Simulation summary

We ran LDA on an Al_Si center (site 2 of 4) in trigonal ordered Si0.5Sn0.5 (P3m1) (dopant: Al, 25%) and found that its density of electronic states g(E) within roughly 0.4 eV on either side of the Fermi level is 0.200 states/eV per atom.